DFT results

Crystal & Space group & Functional & Remark & Result \\
\hline
Ga₂Zn₄ZrSc & No. 187 & PBEsol & - & frequency of the lowest Γ-point optical mode (negative values denote imaginary frequencies) 93.56 cm^-1; ab-plane electron-phonon resistivity at 300 K 91.50 μΩ·cm; phonon-limited resistivity along the c axis at 300 K 61.74 μΩ·cm; e-ph coupling constant 0.845; average distance an electron travels between collisions at 300 K 2.306 nm \\
Zn₃Ba & No. 123 & PBEsol & doubtful & average band velocity magnitude at EF 5.081 10⁵ m/s \\